[PBEsol] Hf3Ti2In, (010)-oriented slab, ~13 Å thick ({110} of the parent tetragonal lattice), outermost Ti replaced by Zr: workfunction = 4.2 eV
[HSE06] Hf3Pd2NiGaAl2, (010)-oriented slab, approximately 12 Å in thickness, {10-10}-oriented with respect to the parent hexagonal axes: workfunction = 4.1 eV
[PBEsol] Mn2IrAl (#216), (110)-oriented surface, t_film = 4.1 Å: workfunction = 4.5 eV
[HSE06] MnCo5 (P4/mmm), (110) surface, 10.3 Å film (remark: doubtful): workfunction = 4.1 eV